Compound & Case & Functional & Remark & Result \\
\hline
H_i near the interfaces of the HfO$_2$/SiO$_2$/Si(110) stack & 1.7 Å into the amorphous HfO2 from interface 3, the second interface of SiO2 with HfO2, bonded to 1 O at charge +1, bonded to 2 Hf at charge -1 & HSE06 & one site in one model; this method missed its lab check & isotropic H-1 hyperfine coupling of the atom with the most spin (charge state 0) 1408.2 MHz \\
clean NiAl(110) & surface Al atom (bonded to 6 Ni and 4 Al, and to C of the adsorbate; level with the adsorbate-free surface's top heavy atom) beside reacted InMe3 (split into C2H6In (on Al and Ni) and CH3 (on Al and Ni)), surface coverage 1.08 nm⁻² & RPBE ΔSCF on r²SCAN+rVV10 geometries & its lab check passed, but had no case like this; other products may be lower & core-level Al 2p3/2 binding-energy shift (relative to the substrate's own line) 0.24 eV \\
CH$_3$CH(CH$_3$)OH* → CH$_3$CH(CH$_2$)OH* + H* on Rh(111) precovered with 3.0 PF$_3$/nm² & 1.01 nm² surface supercell & harmonic transition-state theory on rev-vdW-DF2 & this method missed its lab check on clean surfaces' barriers; may be too fast, as any rise to the separated fragments isn't counted & log10 of the forward rate constant in s⁻¹ (200 °C) 5.2; log10 of the forward rate constant in s⁻¹ (300 °C) 6.3; log10 of the forward rate constant in s⁻¹ (400 °C) 7.2 \\
gaseous W(CO)2(NH3)⁻ & doublet, anion of: amminedicarbonyltungsten & ωB97X-D3(BJ) & - & W-C distance (center to ligand) 1.875 Å; W-N distance 2.237 Å; C-W-C angle 84 degrees; C-W-N angle 94 degrees \\